Calculated properties

Compound; Space group; System; Method; Result
Cr2Pt3P2; C2/c, #15; -; DFT (PBE); largest on-site spin moment 2.500 μ_B
calcium nitride hydride; P-3m1, #164; -3% uniaxial strain along [0001], other dimensions held; DFT (PBEsol); "E_strained − E_unstrained 5.331 meV atom⁻¹; tension-positive uniaxial stress -3.464 GPa"